Simulation summary

Compound, Symmetry, Theory, Electric field gradient (EFG) V_zz at molybdenum nuclei [×10²¹ V/m²], Asymmetry parameter of the electric field gradient at Mo, Unsigned quadrupole coupling constant (QCC) of Mo [MHz], Maximum molybdenum nuclear quadrupole resonance (NQR) frequency [MHz]
ordered TaW0.8Mo0.2, P4/mmm, r²SCAN, -0.39, 0.00, 0.207, 0.062